DFT results

| crystal | symmetry | system | functional | remark | result |
|---|---|---|---|---|---|
| M-phase (P21/c) ZrO2 (-111) film with 5 layers of metal ions and vacuum on both sides | - | added O coverage of 4 per 44 Å² on each face, bound as peroxide | LDA on r²SCAN+rVV10 geometries | not checked against measurements | E_surf (mean of both faces, relative to the crystal and free O2 at 0 K) 1.52 J m⁻²; relative energy (references: bulk monoclinic P21/c and free O2, 0 K) 421.2 meV per cation; reaction energy per O added to the bare film as a peroxide from O2 (negative if favourable) 0.157 eV; magnitude of the vacuum potential step across the slab 0.00 eV |
| one neon atom on suspended defect-free monolayer 1H-WS2 | - | noncovalently adsorbed | r²SCAN+rVV10 | - | distance to the membrane center plane 4.51 Å; net Bader charge of neon -0.01 e; shortest guest–sheet Ne–S distance 3.47 Å; largest shift in position of a sheet atom 0.00 Å; total spin magnetic moment 0.00 Bohr magnetons |
| Ti | P6_3/mmc, No. 194 | silicon hopping between interstitial positions | RPBE on r²SCAN geometries | not checked against measurements; activation energies built on it missed their lab check | migration energy for three-dimensional diffusion 0.28 eV |
| am-InGaZnO4 | - | O atom (bonded to 2 Ga and 1 Zn; 2.94 Å from the defect) at interstitial H (charge +1; as a hydroxyl; nearest metals In at 2.4 Å, In at 2.6 Å, Ga at 2.9 Å, In at 3.0 Å and Ga at 3.1 Å) | LAK on r²SCAN geometries | such values missed their lab check; a learned potential made the glass | ¹⁷O quadrupole coupling constant (C_Q) 5.50 MHz |
| regular As-As bond near the Al2O3/As-terminated In0.5Ga0.5As(001) interface | - | 1.2 Å into the In0.5Ga0.5As from interface 1, the upper As-terminated (001) face of In0.5Ga0.5As against Al2O3, total charge 0, reaction: among the atoms of As-As + H2O, a step that breaks As-Al and O-H and forms As-H | r²SCAN + harmonic transition-state theory | one path at one site in one model; a more direct path may be much lower; only H's modes are counted; no tunnelling; not checked against measurements | k_f,H/k_f,D at 125 °C 5.0; k_f,H/k_f,D at 400 °C 2.7; ratio of reverse rate constants for H and D, k_r(H)/k_r(D), at 125 °C 2.2; ratio of reverse rate constants for H and D, k_r(H)/k_r(D), at 400 °C 1.7 |
| bare W(110) | - | C atom (bonded to 3 H and Si; one of 3 alike) of intact adsorbed SiMe3(OMe), coverage 0.88 per nm² | RPBE ΔSCF on r²SCAN+rVV10 geometries | not checked against measurements; the hole is probably overscreened in this small cell; a charge-transfer final state, so the main line may lie higher | core-level C 1s binding-energy shift (relative to C bonded to 3 H and Si in gaseous SiMe3(OMe), after adding the adsorbate-free surface's work function) 0.14 eV |
| α-AlF3(01-12), 5c site | - | reaction Al* + 3 F* + N2H4(g) → Al vacancy + AlF3(N2H4)(g) at a top Al atom (originally bonded to 5 F), lateral cell area of 1.92 nm² | rev-vdW-DF2//r²SCAN+rVV10 | not checked against measurements | overall energy of reaction per atom etched 3.04 eV |
| single Sb atom on suspended 1H-MoS2 monolayer with a 21.8° 5-7 tilt grain boundary having Mo-Mo bonds | - | relaxed adsorption geometry | r²SCAN+rVV10 | - | net Bader charge of Sb 0.84 e; Hirshfeld magnetic moment of Sb 0.00 Bohr magnetons; total magnetic moment 1 Bohr magnetons; d_min(Sb–S) 2.59 Å; d_min(Sb–Mo) 2.82 Å |
| Au | Fm-3m, No. 225 | Ge substituting for Au at an intrinsic stacking fault (ISF) on (111) | r²SCAN (VASP) | - | germanium Bader net charge at the nearest site to the fault plane 0.5 e; d_min(Ge–Au) at the site closest to the fault plane 2.914 Å; distance of the Ge atom from its nominal position when occupying the site nearest the fault plane 0.00 Å; germanium Bader net charge away from the fault (bulk-like site) 0.5 e; d_min(Ge–Au) far from the fault 2.908 Å; distance of the Ge atom from its ideal site in the bulk-like region far from the fault 0.00 Å |
| initially bare monoclinic HfO2 (-111) surface after exchanging 6.9 O nm⁻² for 2 Br apiece | - | reaction O(surface) + 2 HBr(g) → 2 Br(surface) + H2O(g), lateral cell area of 1.31 nm² | r²SCAN+rVV10 | not checked against measurements; a rebuilt layer, which a real surface needn't reach | cumulative average reaction energy up to this coverage, starting from zero -0.63 eV; mean reaction energy between 5.3 nm⁻² and this coverage 0.53 eV |
| AlN in the flat-layer P6_3/mmc-type hexagonal structure (planarity imposed), with Mg on 25% and Si on 25% of cation sites | - | σ = 0, single SQS configuration, Al24Mg12Si12N48 | DFT (LDA) | not checked against measurements | energy above the wurtzite phase 221.8 meV per formula unit |
| ScPdSi | Pnma, No. 62 | r2SCAN-relaxed structure, b < a < c | r²SCAN + Boltzmann transport with a constant mean free path | this method missed its lab check; so anisotropic that a polycrystal's value can lie far from the mean | ordinary low-field Hall coefficient R_H for B ∥ a at 295 K (negative for electrons) 2.96 ×10⁻¹⁰ m³/C; ordinary low-field Hall coefficient R_H for B ∥ b at 295 K (negative for electrons) 0.830 ×10⁻¹⁰ m³/C; low-field ordinary Hall coefficient R_H at 295 K for B ∥ c 3.16 ×10⁻¹⁰ m³/C; direction-averaged ordinary low-field Hall coefficient R_H at 295 K (negative for electrons) 2.32 ×10⁻¹⁰ m³/C |
| gaseous RuCpCl | - | name: chloro(cyclopentadienyl)ruthenium | ωB97X-D3(BJ) | - | Hirshfeld atomic charge of Ru 0.36 e; charge on the Cp moiety from Hirshfeld population analysis -0.04 e; Hirshfeld atomic charge of Cl -0.32 e |
| (2×1)-reconstructed Ge(100) surface with each dimer atom capped by a single F | - | etch step (*Ge)2(*GeF)GeF + F2(g) → (*Ge)2GeF2 + *GeF2 (F2 breaking the Ge-Ge dimer bond), periodic slab with a lateral area of 1.28 nm² | r²SCAN+rVV10 | not checked against measurements | reaction energy ΔE_r (product relative to isolated reactants) -6.86 eV |
| GaN(10-10) passivated with one OH group on every outermost Ga and one H atom on every outermost N | - | band of the Ga-O stretch of OH bonded to Ga (mixed with the antisymmetric Ga-N stretch of NH bonded to three Ga; skeletal bend at NH bonded to three Ga; 6 modes per cell), lateral cell size 1.0 nm² | r²SCAN+rVV10 | - | avg. bond length (stretching bonds) 1.828 Å; longitudinal interatomic force constant (Cartesian IFC) of the bond 16.4 eV/Å²; contrib. of named motion to band 68 % |
| hydroxylated wurtzite ZnO(0001) (5.6 bridging OH per nm²) with adsorbed HF | - | 0.92 intact molecules per nm² | RPA+rSE@PBEsol//r²SCAN+rVV10 | not checked against measurements; the slab has an unscreened polarization field; at best metastable, as a reacted form is lower in r2SCAN+rVV10 | E_ad (negative values indicate attraction to the surface) -0.45 eV |